| Compound | Symmetry | System | Theory | Remark | Result |
|---|---|---|---|---|---|
| baddeleyite-type hafnium oxide | - | $\mathrm{Li_{i}}$–$\mathrm{Ti_{Hf}}$ complex, in its lowest form at each charge | HSE06 | the supercell may bias an open shell's anisotropy; not checked against measurements | slope of the formation energy with tensile biaxial strain in the (001) plane (charge -1, Fermi level at the valence band top) -88 meV/%; slope of the formation energy with tensile strain under uniaxial stress along [100] (charge -1, Fermi level at the valence band top) -79 meV/% |
| alpha-quartz GeO2 | P3121 | N on O's site next to Y on Ge's site, in its lowest form at each charge | HSE06 | the pair may not be bound; the supercell may bias an open shell's anisotropy; not checked against measurements | slope of the formation energy with tensile biaxial strain in the (001) plane (charge -1, Fermi level at the valence band top) -105 meV/%; slope of the formation energy with tensile strain under uniaxial stress along [100] (charge -1, Fermi level at the valence band top, minimum over orientations) -71 meV/%; slope of the formation energy with tensile strain under uniaxial stress along [100] (charge -1, Fermi level at the valence band top, maximum over orientations) 14 meV/% |
| cubic yttrium oxide | Ia$\bar{3}$, #206 | $\mathrm{O_{i}}$–$\mathrm{Zr_{Y}}$ complex, in its lowest form at each charge | HSE06 | the supercell may bias an open shell's anisotropy; unreliable, as a carrier is only weakly bound; not checked against measurements | slope of the formation energy with tensile biaxial strain in the (001) plane (charge -2, Fermi level at the valence band top, minimum over orientations) -50 meV/%; slope of the formation energy with tensile biaxial strain in the (001) plane (charge -2, Fermi level at the valence band top, maximum over orientations) -39 meV/%; slope of the formation energy with tensile strain under uniaxial stress along [110] (charge -2, Fermi level at the valence band top, minimum over orientations) -44 meV/%; slope of the formation energy with tensile strain under uniaxial stress along [110] (charge -2, Fermi level at the valence band top, maximum over orientations) 12 meV/% |
| alpha-Al2O3 | R-3c | F on O's site next to Zr on Al's site, in its lowest form at each charge | HSE06 | the supercell may bias an open shell's anisotropy; not checked against measurements | slope of the formation energy with tensile biaxial strain in the (001) plane (charge -1, Fermi level at the valence band top) -564 meV/%; slope of the formation energy with tensile strain under uniaxial stress along [100] (charge -1, Fermi level at the valence band top, minimum over orientations) -252 meV/%; slope of the formation energy with tensile strain under uniaxial stress along [100] (charge -1, Fermi level at the valence band top, maximum over orientations) -120 meV/% |
| bixbyite In2O3 | Ia-3 | Ga on In's site next to interstitial F, in its lowest form at each charge | HSE06 | the supercell may bias an open shell's anisotropy; not checked against measurements | slope of the formation energy with tensile biaxial strain in the (001) plane (charge 0, minimum over orientations) -22 meV/%; slope of the formation energy with tensile biaxial strain in the (001) plane (charge 0, maximum over orientations) 18 meV/%; slope of the formation energy with tensile strain under uniaxial stress along [110] (charge 0, minimum over orientations) -56 meV/%; slope of the formation energy with tensile strain under uniaxial stress along [110] (charge 0, maximum over orientations) 41 meV/% |
| α-quartz SiO2 | P3221 | Zr on Si's site next to a vacancy of O, in its lowest form at each charge | r2SCAN | the supercell may bias an open shell's anisotropy; not checked against measurements | slope of the formation energy with tensile biaxial strain in the (001) plane (charge -1, Fermi level at the valence band top) -73 meV/%; slope of the formation energy with tensile strain under uniaxial stress along [100] (charge -1, Fermi level at the valence band top, minimum over orientations) -54 meV/%; slope of the formation energy with tensile strain under uniaxial stress along [100] (charge -1, Fermi level at the valence band top, maximum over orientations) -6 meV/% |